Calculated properties

Q: What does MACE-MPA-0 (machine-learned potential) give for Cr2NbMoN4 [P3m1]?
A: The K$_{0}$ is 336 GPa.

Task: estimate the DFT-PBEsol result for AsCuNaRb [No. 11].
Answer: K$_{0}$ 12 GPa

Task: estimate the PET-MAD-S 1.6 (machine-learned potential) result for ordered Ba$_{0.25}$Sr$_{0.75}$InP [No. 107].
Answer: K$_{0}$ 36 GPa

Task: estimate the DFT-PBEsol result for ordered Sr$_{0.5}$Ca$_{0.5}$Pt$_{3}$Ga$_{2}$ [No. 191].
Answer: K$_{0}$ 148 GPa

Task: estimate the DFT-PBEsol result for GeO$_{6}$Si$_{2}$ [No. 8].
Answer: K$_{0}$ 221 GPa

Q: What does PET-OMat-S+D3(BJ) (machine-learned potential) give for Hg2ZnSeTe2 [Cm]?
A: The K$_{0}$ is 45 GPa.

Q: What does MACE-MPA-0 (machine-learned potential) give for Ca2ZrSnP3N [Pm]?
A: The K$_{0}$ is 74 GPa.

Q: What does PET-MAD-S 1.6 (machine-learned potential) give for CsRbBr2F2 [I4mm]?
A: The K$_{0}$ is 21 GPa.

Q: What does PET-MAD-S 1.6 (machine-learned potential) give for Al$_{2}$Ga$_{3}$InN$_{6}$ [No. 157]?
A: The K$_{0}$ is 186 GPa.

Task: estimate the DFT-PBEsol result for Al$_{4}$Ge$_{2}$RhY$_{2}$ [No. 139].
Answer: K$_{0}$ 98 GPa

Q: What does DFT-HSE06 give for CoNi$_{2}$Sb [No. 123]?
A: The K$_{0}$ is 202 GPa.

Task: estimate the SevenNet-0 (machine-learned potential) result for Cs2CuMnCl6 [I4/mmm].
Answer: K$_{0}$ 16 GPa